Calculated properties

Crystal  Symmetry  Method  Remark  Energy of mixing from Al and Cu in the Fm-3m structure [meV/atom]
AlCu  P4/mmm  PBE  doubtful: it includes the strain energy of another functional's geometry  -156.6
Al3Cu  Pm-3m  PBE  doubtful: it includes the strain energy of another functional's geometry  -41.56